{"formula": "Bi2Sc2SeTe", "sg": "P4mm, no. 99", "xc": "r²SCAN+rVV10", "formation energy [eV/atom]": -0.94}
{"formula": "Y7Ir2Te2", "sg": "Imm2", "case": "+1.5% biaxial strain in the (010) plane", "xc": "GGA-PBEsol", "calculated band gap [eV]": 0.00}
{"formula": "Co2Mo3Ni2Ta", "sg": "Fmm2, no. 42", "xc": "HSE06", "remark": "doubtful: the k-mesh, or the interpolation on it, may be too coarse", "density of states within about 0.2 eV of the Fermi level [states/eV per atom]": 0.521}
{"formula": "Al6AsP3Sc2", "sg": "Amm2, no. 38", "xc": "r²SCAN", "density of states within about 0.4 eV of the Fermi level [states/eV per atom]": 0.284}
{"formula": "F6MnTl", "sg": "R-3, no. 148", "xc": "GGA-PBEsol", "elastic constant C13 [GPa]": 7.43, "elastic constant C33 [GPa]": 35.32, "elastic constant C44 [GPa]": 24.79, "largest spin moment on one atom [μB]": 2.558, "Poisson's ratio (Hill average)": -0.112, "longitudinal speed of sound in a polycrystal [km/s]": 2.057}
{"formula": "thallium hexachlorostannate", "sg": "Fm-3m, no. 225", "case": "+1.5% biaxial (001) strain at constant perpendicular cell length", "xc": "LDA", "calculated band gap [eV]": 1.94}
{"formula": "CaInRu", "sg": "Pnma, no. 62", "xc": "GGA-PBEsol", "density of states within about 0.4 eV of the Fermi level [states/eV per atom]": 0.872, "shear modulus (Hill average) [GPa]": 26.49, "Young's modulus (Hill average) [GPa]": 71.35, "Poisson's ratio (Hill average)": 0.347, "longitudinal speed of sound in a polycrystal [km/s]": 4.124, "transverse speed of sound in a polycrystal [km/s]": 1.997}
{"formula": "Co2Cu3Ti3", "sg": "P-62m, no. 189", "xc": "r²SCAN", "volume [Å³/atom]": 13.2}
{"formula": "Li7BiO6", "sg": "R3", "xc": "r²SCAN", "density [g/cm³]": 4.306, "mean distance to the nearest neighbour [Å]": 1.926, "lattice constant a [Å]": 5.598, "lattice constant c [Å]": 15.07, "mean distance from the Bi site to its 6 nearest neighbours [Å]": 2.123}
{"formula": "Pb5SSe2Te2", "sg": "R-3m, no. 166", "case": "R-3m chemical order, 14% hetero-pairs", "xc": "r²SCAN", "energy relative to the R-3m order with 29% unlike pairs [meV/atom]": 0.126}
{"formula": "Al3Cu3Pt", "sg": "R3m, no. 160", "xc": "GGA-PBEsol", "volume [Å³/atom]": 13.7}
{"formula": "SrLaAgZn", "sg": "Pm", "case": "Pm order with 75% unlike pairs", "xc": "PET-MAD-S 1.6 (machine-learned potential)", "energy relative to the Amm2 order [meV/atom]": -7.762}
{"formula": "CoCu3Ti4", "sg": "I4mm, no. 107", "case": "(001)-plane biaxial strain: -1.6%", "xc": "r²SCAN", "volume [Å³/atom]": 13.7}
{"formula": "Al6CoMoW", "sg": "P2, no. 3", "xc": "PET-OMat-S (machine-learned potential)", "volume [Å³/atom]": 14.7}
{"formula": "Ba2BiN6Sc", "sg": "P4/mmm, no. 123", "case": "+2.4% axial strain in the [110] direction", "xc": "HSE06", "density of states within about 0.2 eV of the Fermi level [states/eV per atom]": 0.785, "energy relative to the unstrained cell [meV/atom]": -2.351, "uniaxial stress, positive in tension [GPa]": -1.604}
{"formula": "Zn2InPN4", "sg": "I-4", "xc": "MACE-MPA-0 (machine-learned potential)", "bulk modulus [GPa]": 144}